1. bixbyite indium oxide (Ia-3), iron at the indium position (Fe_{In}), charge 0, spin 5/2, on the In site with 6 O at a mean 2.19 Å, about C2 symmetry, nucleus: In with 6 O at 2.17 to 2.21 Å, 3.8 Å from the atom with the most spin, mean of 2 alike: HSE (remark: the isotropic part lacks core polarization) principal ¹¹⁵In hyperfine value (smallest in size) 2.33 MHz, principal ¹¹⁵In hyperfine value (middle in size) 2.50 MHz, principal ¹¹⁵In hyperfine value (largest in size) 4.29 MHz